| crystal | space group | functional | E_f [eV per atom] | expt. |
|---|---|---|---|---|
| HeCs2SiF6 | Immm, no. 71 | r²SCAN0 | -3.11 | - |
| Li2Mg2GeO5 | P21, no. 4 | GGA-PBEsol | -2.29 | - |
| pyrochlore Hg2Ni2OF6 | - | r²SCAN+U | -1.84 | - |
| paraelectric antimony sulfoiodide | - | r²SCAN+rVV10 | -0.38 | SbSI (phase not stated): formation enthalpy -25.4 kcal/mol (vapour pressure measurement) |
| AgCu2TaSe4 | P-42m, no. 111 | r²SCAN+rVV10 | -0.53 | - |
| corundum-type thulium(III) sulfide | - | GGA-PBE | -2.08 | - |
| Ba2Cu3P4 | Ibam, no. 72 | r²SCAN | -0.73 | - |
| BaBi2O6 | P-31m | r²SCAN | -1.50 | - |